DFT results

crystal	space group	system	functional	result
ClHSZr	R3m	-	HSE06+D3(BJ)	theoretical widest gap near the Fermi level 3.015 eV; theoretical gap between filled and empty levels 3.015 eV
InLaO	P4/nmm	(100) facet, 10.1-Å-thick slab	r2SCAN	work function 2.23 eV
Co5IrSc6	Cmmm	(010) facet, 19.7-Å-thick slab	r2SCAN	net magnetic moment 0.16 μB per atom
AgPtY2	P4/mmm	(110) facet, 5.0-Å-thick slab	HSE06	work function 3.01 eV